| crystal | system | functional | remark | mean tilt of the tails from the surface normal [degrees] |
|---|---|---|---|---|
| adsorbate-free Au(111) surface | ordered monolayer of the carboxylic acid C8H8O2 (R-COOH → RCOO* + ½ H2, R = benzyl), coverage 4.58 molecules nm⁻², 2 per surface cell | rev-vdW-DF2 | this kind of calculation missed its lab check; such tilts were far too large; without the herringbone reconstruction | 38 |
| adsorbate-free Ag(111) surface | ordered monolayer of the phosphonic acid C6H7O3P (R-PO(OH)2 → RPO3H* + ½ H2, R = phenyl), coverage 4.63 molecules nm⁻², 2 per surface cell | rev-vdW-DF2 | this kind of calculation missed its lab check; such tilts were far too large | 11 |
| bare CoSi2(111), ending in a Si-Co-Si trilayer | ordered monolayer of the carboxylic acid C7H6O2 (R-COOH → RCOO* + ½ H2, R = phenyl), coverage 3.28 molecules nm⁻², 2 per surface cell | rev-vdW-DF2 | this kind of calculation missed its lab check; such tilts were far too large | 7 |
| bare AlN(10-10) | ordered monolayer of the phosphonic acid C12H24F3O3P (R-PO(OH)2 → RPO3H* + H*, R = 12,12,12-trifluorododecyl, H* on a surface anion), 4.32 molecules per nm², 2 per cell | rev-vdW-DF2 | this kind of calculation missed its lab check; such tilts were far too large; protons moved, so the layer isn't quite the equation's product; the molecules pull a cation off the surface, and may etch it | 39.5 |
| bare rutile TiO2(110) | ordered monolayer of the carboxylic acid C7HF5O2 (R-COOH → RCOO* + H*, R = pentafluorophenyl, H* on a surface anion), 3.49 molecules per nm², 2 per cell | rev-vdW-DF2 | this kind of calculation missed its lab check; sensitive to the slab's thickness; such tilts were far too large | 19.5 |
| adsorbate-free Ir(111) surface | ordered monolayer of the alkyne C20H38 (R-C≡CH → RCC* + ½ H2, R = octadecyl), coverage 4.49 molecules nm⁻², 2 per surface cell | rev-vdW-DF2 | this kind of calculation missed its lab check; such tilts were far too large | 38 |
| unfunctionalized RuAl(110) | ordered monolayer of the carboxylic acid C12H25NO2 (R-COOH → RCOO* + ½ H2, R = 11-aminoundecyl), coverage 5.32 molecules nm⁻², 2 per surface cell | rev-vdW-DF2 | this kind of calculation missed its lab check; r2SCAN+rVV10's magnetism here may be an artefact; such tilts were far too large | 26 |
| OH-terminated α-Al2O3(0001) with a bridging OH density of 15.3 nm⁻² | ordered monolayer of the aminosilane C15H35NOSi (O-H* + R-SiMe2(NMe2) → O-SiMe2R* + HNMe2, R = 11-hydroxyundecyl), coverage 2.56 molecules nm⁻², 2 per surface cell | rev-vdW-DF2 | this kind of calculation missed its lab check; such tilts were far too large | 58 |
| adsorbate-free Co(0001) surface | ordered monolayer of the alcohol C12H26O (R-OH → RO* + ½ H2, R = dodecyl), coverage 5.44 molecules nm⁻², 2 per surface cell | rev-vdW-DF2 | this kind of calculation missed its lab check; such tilts were far too large | 23 |
| bare NiAl(110) | ordered monolayer of the amine C10H6F17N (R-NH2 → RNH2*, R = 1H,1H,2H,2H-perfluorodecyl), 3.46 molecules per nm², 2 per cell | rev-vdW-DF2 | this kind of calculation missed its lab check; such tilts were far too large | 33 |
| bare tetragonal SrTiO3(001), TiO2-ended | ordered monolayer of the phosphonic acid C8H19O3P (R-PO(OH)2 → RPO3H* + H*, R = octyl, H* on a surface anion), 2.2 molecules per nm², 2 per cell | rev-vdW-DF2 | this kind of calculation missed its lab check; such tilts were far too large | 54.5 |
| adsorbate-free hexagonal-phase La2O3(0001) | ordered monolayer of the phosphonic acid C8H19O3P (R-PO(OH)2 → RPO3H* + H*, R = octyl, H* on a surface anion), coverage 3.74 molecules nm⁻², 2 per surface cell | rev-vdW-DF2 | this kind of calculation missed its lab check; such tilts were far too large; protons moved, so the layer isn't quite the equation's product; includes a rearrangement of the surface | 44.5 |